DFT results

Task: estimate the HSE06 result for SiC [Cm] (at 3 GPa).
Answer: calculated band gap 0.0 eV
Experiment gives SiC (2H, P63mc) at ambient pressure a band gap of 3.33 eV (indirect).

Q: What does LDA give for Zr2VAl3 [No. 166] (uniaxial strain ∥ [0001]: -2.4%)?
A: The calculated band gap is 0.0 eV.

Q: What does HSE06 give for ordered Ge0.25Si0.75 [No. 51] (uniaxial strain ∥ [100]: +2%)?
A: The calculated band gap is 0.9 eV.

Q: What does LDA give for MgSnZn2Te4 [No. 12] (same cell size and shape as CdSnZn2Te4)?
A: The calculated band gap is 0.0 eV.